Crystal & Case & Functional & Remark & Ir-O distance in the transition state (breaking bond) [Å] & Magnitude of the transition state's imaginary frequency (rigid slab) [cm-1] & Net Bader charge on the adsorbate in the transition state [e] & Zero-point correction to the forward barrier [eV] \\
\hline
reaction Ir(acac)* → Ir* + acac* on Ir(211) & acac: acetylacetonate & rev-vdW-DF2 & the saddle is mainly another motion than the bond's breaking & 4.06 & 59 & -0.50 & -0.01 \\
formation of Ir(CO)₂* and CH₃C(O)CHC(CH₂)O* from Ir(CH₃C(O)CHC(CH₂)O)(CO)₂* on IrAl(110) terminated by both Al and Ir atoms & - & rev-vdW-DF2 & - & 2.27 & 89 & -1.35 & -0.04 \\